Computed values

[HSE06 hybrid DFT] Al1 Ga2 Sb3 in Pmm2, neutral Ga on the Sb site (GaSb) (site 1 of 4), 24-atom cell: computed HOMO-LUMO energy gap ΔEHL = 0.000 eV